Simulation summary

rev-vdW-DF2 gives the reaction H2* + Cl* → HCl* + H* on Al-terminated γ-TiAl(110) (remark: not checked against measurements) a reaction energy with each species adsorbed separately of 0.56 eV.

optB88-vdW//r²SCAN+rVV10 gives the reaction RuO4 → RuO3* + O* at a full inhibitor layer of CF3COOH (bound by CF3COOH → C2O2F3* + ½ H2; 5.6 per nm²) on clean TiN(100) surface (lateral cell area: 1.78 nm²) (remark: not checked against measurements; other bonds change too; the inhibitors move aside, over an unknown barrier) an E(adsorbed products) − E(separated reactants) of 0.41 eV.